| compound | system | functional | remark | result |
|---|---|---|---|---|
| hydrogenated amorphous silicon carbonitride (SiCN:H) with 39% H (modelled as Si36N22C28H54) | one Kr atom, at one cell's bottleneck, in a ring of 13 Si, 10 C and 3 N atoms, centred 1.66 Å from the nearest atom of the undisturbed glass, closest contact Kr to H 2.51 Å | rev-vdW-DF2 on r²SCAN+rVV10 geometries | not checked against measurements; the glass is a bond-switching model | bottleneck energy of the easiest permeation path through the glass, relative to the permeant in vacuum 1.02 eV; diffusion energy barrier ΔE<sub>diff</sub> (top of the easiest pathway through the glass, with the lowest-energy site as zero) 1.25 eV |
| densified amorphous SiO<sub>2</sub> network | one Ne atom, passing through a ring of 8 Si and 8 O at one periodic cell's bottleneck, centred 1.85 Å from the nearest atom of the undisturbed structure, closest contact 2.28 Å between Ne of the gas and O of the glass | PBE0-D3(BJ) on r²SCAN+rVV10 geometries | not checked against measurements; the glass is a bond-switching model | bottleneck energy of the easiest permeation path through the glass, relative to the permeant in vacuum 0.98 eV; diffusion energy barrier ΔE<sub>diff</sub> (top of the easiest pathway through the glass, with the lowest-energy site as zero) 1.06 eV |
| porous organosilicate glass (SiCOH) with a CH3:Si ratio of 2:3 (Si<sub>27</sub>C<sub>18</sub>O<sub>45</sub>H<sub>54</sub> model) | one HCl molecule, single-cell bottleneck, center-to-nearest-atom distance 2.63 Å in the pristine glass, closest approach 2.56 Å between H and O | r²SCAN+rVV10 | not checked against measurements; the glass is a bond-switching model; a lower path may be missing | bottleneck energy of the easiest permeation path through the glass, relative to the permeant in vacuum -0.21 eV; diffusion energy barrier ΔE<sub>diff</sub> (top of the easiest pathway through the glass, with the lowest-energy site as zero) 0.18 eV; ΔZPE (permeation barrier) 0.03 eV |
| a-Al<sub>3</sub>O<sub>3</sub>N | one Ar atom, at the bottleneck of one simulation cell, within a ring of 5 Al, 1 N and 4 O, centered 1.76 Å from the nearest atom of the unperturbed glass, shortest contact Ar···O 2.42 Å | PBE0-D3(BJ) on r²SCAN+rVV10 geometries | not checked against measurements; a learned potential made the glass; bonds of the glass change | bottleneck energy of the easiest permeation path through the glass, relative to the permeant in vacuum 4.88 eV; diffusion energy barrier ΔE<sub>diff</sub> (top of the easiest pathway through the glass, with the lowest-energy site as zero) 3.39 eV |